low-density amorphous InGaZnO4 (4.75 g/cm³), O atom (bonded to 2 In and 1 Ga; 3.75 Å from the defect) at an O vacancy holding one H (charge -1; as H on metal; the missing O was bonded to 3 In; nearest metals In at 1.6 Å, In at 1.9 Å, In at 2.1 Å, Zn at 3.0 Å and Zn at 3.3 Å) / DFT (r2SCAN) (remark: not checked against measurements; a learned potential made the glass; it may ionize in a larger cell; metals trap two of the electrons, and in HSE06 such forms are almost never as stable as charge +1; without the cell's charged background, about 0.2 eV higher per unit of positive charge; with the core hole its sign may differ) / initial-state O 1s binding-energy shift (relative to its element's mean in the defect-free film): -0.74 eV / initial-state O 1s binding-energy shift (relative to the same atom without the defect): -0.30 eV